{"compound": "ScTiH4", "space_group": "R-3m, rhombohedral", "method": "r2SCAN+rVV10", "mass density [g cm⁻³]": 3.38, "cohesive energy [eV atom⁻¹]": 3.73, "D(E_F) [per eV per atom]": 0.33}
{"compound": "Cd2Si3Se7S", "space_group": "Cm, monoclinic", "method": "r2SCAN meta-GGA", "mass density [g cm⁻³]": 3.79, "energy above the convex hull of competing phases [meV atom⁻¹]": 22, "cohesive energy [eV atom⁻¹]": 3.44}
{"compound": "YCu2Ge2", "space_group": "I4/mmm, tetragonal", "method": "r2SCAN meta-GGA", "mass density [g cm⁻³]": 7.19, "energy above the convex hull of competing phases [meV atom⁻¹]": -46, "cohesive energy [eV atom⁻¹]": 4.49, "D(E_F) [per eV per atom]": 0.22}
{"compound": "AgCl2 (silver(II) chloride)", "space_group": "I41/amd, tetragonal", "method": "rev-vdW-DF2", "mass density [g cm⁻³]": 4.17, "energy above the convex hull of competing phases [meV atom⁻¹]": 29, "D(E_F) [per eV per atom]": 1.01}
{"compound": "Ni4TaNb4Sb3O24", "space_group": "P1", "method": "r2SCAN+U", "mass density [g cm⁻³]": 6.27, "energy above the convex hull of competing phases [meV atom⁻¹]": 17}
{"compound": "Mn3Au4O8", "space_group": "P41212", "method": "r2SCAN+U", "mass density [g cm⁻³]": 9.45, "energy above the convex hull of competing phases [meV atom⁻¹]": 128}
{"compound": "CdAu2SnO4", "space_group": "P2/m, monoclinic", "method": "r2SCAN+rVV10", "mass density [g cm⁻³]": 9.76, "energy above the convex hull of competing phases [meV atom⁻¹]": 98, "cohesive energy [eV atom⁻¹]": 4.02}
{"compound": "CdZn2MoN4", "space_group": "Pmn21, orthorhombic", "method": "r2SCAN meta-GGA", "mass density [g cm⁻³]": 6.28, "energy above the convex hull of competing phases [meV atom⁻¹]": 40, "cohesive energy [eV atom⁻¹]": 3.85}
{"compound": "CsW2(NO2)F14", "space_group": "Pa-3, cubic", "method": "r2SCAN+rVV10", "mass density [g cm⁻³]": 4.50, "energy above the convex hull of competing phases [meV atom⁻¹]": 23, "cohesive energy [eV atom⁻¹]": 4.51}
{"compound": "MgMnV(BO3)2", "space_group": "Pnn2, orthorhombic", "method": "r2SCAN meta-GGA", "mass density [g cm⁻³]": 3.80, "cohesive energy [eV atom⁻¹]": 6.06}
{"compound": "Li2Y2MgZr3N7", "space_group": "R3m, rhombohedral", "method": "r2SCAN meta-GGA", "mass density [g cm⁻³]": 5.48, "energy above the convex hull of competing phases [meV atom⁻¹]": 26, "cohesive energy [eV atom⁻¹]": 5.88, "D(E_F) [per eV per atom]": 0.12}
{"compound": "Mn3AsN", "space_group": "P-4m2", "method": "r2SCAN meta-GGA", "mass density [g cm⁻³]": 6.09, "energy above the convex hull of competing phases [meV atom⁻¹]": 58, "cohesive energy [eV atom⁻¹]": 3.92, "D(E_F) [per eV per atom]": 0.13}